r²SCAN gives cubic sodium molybdate (remark: with a line 96% as strong at 309 cm⁻¹) a Raman shift of the strongest line above 50 cm⁻¹ of 910 1/cm.